Computed values

ordered Si1.5Sn0.5C (P3m1)
functional: MACE-MPA-0 (machine-learned potential)
lowest zone-center optical phonon frequency (negative if imaginary): 51.88 cm⁻¹

Hf2InTe4 (P2/m)
functional: GGA-PBEsol
lowest zone-center optical phonon frequency (negative if imaginary): 40.80 cm⁻¹

AgAlHfSe4 (I-4)
functional: PET-OMAD-S (machine-learned potential)
lowest zone-center optical phonon frequency (negative if imaginary): 30.87 cm⁻¹

C6Si5Zr (P-4m2)
functional: GFN1-xTB (tight binding)
lowest zone-center optical phonon frequency (negative if imaginary): 71.36 cm⁻¹

ZrSiTe, sheet
functional: r2SCAN meta-GGA
lowest zone-center optical phonon frequency (negative if imaginary): 65.18 cm⁻¹

Mg5OSe4 (Immm)
functional: MACE-MPA-0 (machine-learned potential)
lowest zone-center optical phonon frequency (negative if imaginary): -227.2 cm⁻¹

FeInPb (Ima2)
functional: MACE-MPA-0 (machine-learned potential)
lowest zone-center optical phonon frequency (negative if imaginary): -46.27 cm⁻¹

Hf2Pt6Sc3Ta (Cmmm)
functional: GGA-PBEsol
lowest zone-center optical phonon frequency (negative if imaginary): -35.20 cm⁻¹

C5H7N11O6 (P-1), P = 2 GPa
functional: r2SCAN+D3(BJ)
lowest zone-center optical phonon frequency (negative if imaginary): 51.63 cm⁻¹

HfTa3Mo4 (P4/mmm)
functional: PET-OMat-S (machine-learned potential)
lowest zone-center optical phonon frequency (negative if imaginary): 92.23 cm⁻¹

Ti4MoCN2 (P-6m2)
functional: GFN1-xTB (tight binding)
lowest zone-center optical phonon frequency (negative if imaginary): 78.14 cm⁻¹

HgAsP (R3m)
functional: GGA-PBEsol
lowest zone-center optical phonon frequency (negative if imaginary): 19.60 cm⁻¹

ordered In0.75Ga0.25P (Amm2)
functional: GGA-PBEsol
lowest zone-center optical phonon frequency (negative if imaginary): 51.43 cm⁻¹

Al3In3N5Sb (P3m1)
functional: PET-MAD-S 1.6 (machine-learned potential)
lowest zone-center optical phonon frequency (negative if imaginary): 21.91 cm⁻¹

scheelite-type INaO4, biaxially strained by +1% in the (001) plane
functional: GGA-PBEsol
lowest zone-center optical phonon frequency (negative if imaginary): 89.15 cm⁻¹
relative permittivity εr (electronic contribution, averaged over directions): 3.317
n_avg (long-wavelength limit, mean over directions): 1.821
measured: unstrained INaO4 (H0_4, tetragonal, I41/a): refractive index 1.705 (at 589 nm, in the basal plane)

FeHfTa4 (C2/m)
functional: GGA-PBEsol
lowest zone-center optical phonon frequency (negative if imaginary): 92.27 cm⁻¹